Computed values

## MnCoTe2 (P-4m2)
rVV10 results
remark: doubtful
total magnetic moment per atom: 0.55 μB per atom

## HfFe6Sn6 (P6/mmm), (10-11)-oriented surface, 4.1 Å film
r2SCAN meta-GGA results
remark: not the ground state
total magnetic moment per atom: 1.35 μB per atom

## Rh4CoAl5 (P4/mmm), (101)-oriented surface, 11.6 Å film
HISS results
total magnetic moment per atom: 0.08 μB per atom

## Zr6Ti3VAg2 (I4mm)
GGA-PBEsol results
total magnetic moment per atom: 0.03 μB per atom

## PtNi4 (I4/m), (110) surface, 4.0 Å film
PBEsol+SOC results
total magnetic moment per atom: 0.63 μB per atom

## Fe13InGa2 (Amm2)
BEEF-vdW results
total magnetic moment per atom: 1.94 μB per atom

## CaLaCo4P4 (P4/mmm), (101)-oriented surface, 7.1 Å film
r2SCAN meta-GGA results
total magnetic moment per atom: 0.00 μB per atom

## U2Co3Si (P63/mmc), (10-10) surface, 8.7 Å film
GGA-PBEsol results
total magnetic moment per atom: 0.21 μB per atom

## Ru2CoCu (P-6m2), (11-20)-oriented surface, 3.9 Å film
DFT-LDA results
total magnetic moment per atom: 0.65 μB per atom

## MnSbO4 (P2/c)
GGA-PBEsol results
total magnetic moment per atom: 0.66 μB per atom

## ScHfCo2 (P4/mmm), (110) surface, 6.6 Å film
r2SCAN meta-GGA results
total magnetic moment per atom: 0.32 μB per atom

## CrPdP (P-62m), (10-10)-oriented surface, 10.9 Å film
r2SCAN meta-GGA results
total magnetic moment per atom: 1.11 μB per atom

## RuCoNi2 (P-6m2), (11-20)-oriented surface, 7.6 Å film
HISS results
remark: doubtful: the run may have ended in a false, metastable or unconverged electronic or spin state
total magnetic moment per atom: 1.35 μB per atom

## manganese (Mn) (Pm-3n), (111)-oriented surface, 6.6 Å film
GGA-PBEsol results
remark: doubtful
total magnetic moment per atom: 0.74 μB per atom

## LaY2Mn4Sn4 (Immm)
r2SCAN meta-GGA results
total magnetic moment per atom: 1.44 μB per atom

## CsMnVCl6 (P312)
HSE06 hybrid DFT results
total magnetic moment per atom: 0.78 μB per atom